At the HSE12s level, Ta2W2Nb (I4mm) shows a DOS within ~0.2 eV of EF of 0.814 states/eV per atom. At the HSE06 hybrid DFT level, SrCaPt2Ge6 (Amm2) shows a DOS within ~0.2 eV of EF of 0.275 states/eV per atom. At the HISS level, HgSnBiAs (I2₁2₁2₁, no. 24) shows a DOS within ~0.2 eV of EF of 0.023 states/eV per atom. According to DFT-LDA, TiV₃O₆ (R3, no. 146) has a DOS within ~0.2 eV of EF of 0.791 states/eV per atom, a degree of spin polarisation around EF of 57.70 % and a largest local magnetic moment (spin contribution) of 1.478 μ_B.